First-principles data

When a neutral O vacancy (next to 2 Fe) in Ba3MgFe2O9 in P-3m1 (30-atom cell, from the pure elements) is calculated with GAM (remark: doubtful: it includes the strain energy of another functional's geometry), the defect formation energy is -0.40 eV.